CaAg2SiSe2S2 (C2)
functional: optB86b-vdW
CaAg2SiSe4–CaAg2SiS4 mixing energy (I222 endmembers as reference): 5.619 meV atom⁻¹